Simulation summary

At the r2SCAN+rVV10 level, Ra2MgCl6 [P21/c] (at 300 K) shows a cubic anharmonic force as a percentage of the harmonic force at classical thermal displacements of 21, a percentage contribution of four-phonon processes to the scattering of heat-carrying phonons of 17 and a percentage contribution of tunneling to thermal conductivity of 40. According to r2SCAN+rVV10, BaYCuSe3 [Cmcm] (at 600 K) has a cubic anharmonic force as a percentage of the harmonic force at classical thermal displacements of 28, a percentage contribution of four-phonon processes to the scattering of heat-carrying phonons of 17 and a percentage contribution of tunneling to thermal conductivity of 17. According to r2SCAN+U, monoclinic BaMn2O9P2 [C2, #5] (temperature: 600 K) has a cubic anharmonic force as a percentage of the harmonic force at classical thermal displacements of 19, a percentage contribution of four-phonon processes to the scattering of heat-carrying phonons of 25 and a percentage contribution of tunneling to thermal conductivity of 31. At the DFT (r2SCAN) level, trigonal Zn2Cu2Ca3P4 [P-3m1, #164] (temperature: 600 K) shows a cubic anharmonic force as a percentage of the harmonic force at classical thermal displacements of 29, a percentage contribution of four-phonon processes to the scattering of heat-carrying phonons of 12 and a percentage contribution of tunneling to thermal conductivity of 8. According to DFT (r2SCAN), tetragonal lanthanum vanadate [P4/nbm, #125] (temperature: 600 K) has a cubic anharmonic force as a percentage of the harmonic force at classical thermal displacements of 21, a percentage contribution of four-phonon processes to the scattering of heat-carrying phonons of 9 and a percentage contribution of tunneling to thermal conductivity of 15. At the r2SCAN+U level, trigonal CrDyTeO6 [P-31c, #163] (temperature: 300 K) shows a cubic anharmonic force as a percentage of the harmonic force at classical thermal displacements of 13, a percentage contribution of four-phonon processes to the scattering of heat-carrying phonons of 4 and a percentage contribution of tunneling to thermal conductivity of 3. According to r2SCAN+rVV10, hexagonal Al3InTe4 [P63mc, #186] (temperature: 600 K) has a cubic anharmonic force as a percentage of the harmonic force at classical thermal displacements of 26, a percentage contribution of four-phonon processes to the scattering of heat-carrying phonons of 23 and a percentage contribution of tunneling to thermal conductivity of 1. At the DFT (r2SCAN) level, monoclinic lithium zinc silicate [P21/c, #14] (temperature: 600 K) shows a cubic anharmonic force as a percentage of the harmonic force at classical thermal displacements of 22, a percentage contribution of four-phonon processes to the scattering of heat-carrying phonons of 10 and a percentage contribution of tunneling to thermal conductivity of 14. At the r2SCAN+rVV10 level, monoclinic MgCaSr2Se4 [P2/m, #10] (temperature: 300 K) shows a cubic anharmonic force as a percentage of the harmonic force at classical thermal displacements of 18, a percentage contribution of four-phonon processes to the scattering of heat-carrying phonons of 15 and a percentage contribution of tunneling to thermal conductivity of 9. At the DFT (r2SCAN) level, tetragonal LaOF [P4/nmm] (at 300 K) shows a cubic anharmonic force as a percentage of the harmonic force at classical thermal displacements of 14, a percentage contribution of four-phonon processes to the scattering of heat-carrying phonons of 6 and a percentage contribution of tunneling to thermal conductivity of 3. At the DFT (r2SCAN) level, tetragonal Bi2PdRuZr2 [I-42d, #122] (temperature: 600 K) shows a cubic anharmonic force as a percentage of the harmonic force at classical thermal displacements of 20, a percentage contribution of four-phonon processes to the scattering of heat-carrying phonons of 6 and a percentage contribution of tunneling to thermal conductivity of 6. At the r2SCAN+rVV10 level, BaAu2SiSe3S [P1] (at 300 K) shows a cubic anharmonic force as a percentage of the harmonic force at classical thermal displacements of 20, a percentage contribution of four-phonon processes to the scattering of heat-carrying phonons of 14 and a percentage contribution of tunneling to thermal conductivity of 7.